| compound | symmetry | case | theory | remark | result |
|---|---|---|---|---|---|
| Nb4GeC2Sb | P-6m2 | (11-20) surface, 8.2-Å-thick slab | r2SCAN+SOC | - | calculated electronic band gap 0.0 eV |
| MoN (molybdenum nitride) | P63/mmc | Zn atom occupying a Mo lattice site (site 1 of 2), 1 out of 16 | r2SCAN+SOC | doubtful: it includes the strain energy of another functional's geometry | substitutional energy 1.3 eV |
| Y2AuCu4Ga3 | P-4m2 | - | hybrid DFT (HSE06) | - | density of electronic states g(E) within roughly 0.4 eV on either side of the Fermi level 0.429 states/eV per atom |
| ScIn2S4 (scandium indium sulfide) | Imma | Sn atom occupying an In lattice site (4-fold site), 1 out of 8 | DFT-PBEsol | - | substitutional energy 0.3 eV |
| Ba2CaUO6 (barium calcium uranium oxide) | P21/c | (010) surface, 9.1-Å-thick slab | DFT (r2SCAN) | - | ionisation energy 4.9 eV |
| In5NAs3Sb | Cm | - | hybrid DFT (HSE06) | - | calculated electronic band gap 0.0 eV |
| La3Mn2N5 | Immm | (100) surface, 7.2 Å film | HISS | not the ground state | maximum site-projected spin moment 3.252 μ_B |
| K2H6CoP2O8 | C2/m | - | hybrid DFT (HSE06) | - | calculated largest energy gap near the Fermi level 4.882 eV; calculated highest occupied to lowest unoccupied eigenvalue gap 4.882 eV; maximum site-projected spin moment 2.724 μ_B |